[DFT (r2SCAN)] Zn2Au3AgMg2Ca2 (No. 5): mean distance from the Ca site to its 8 nearest neighbours = 3.161 Å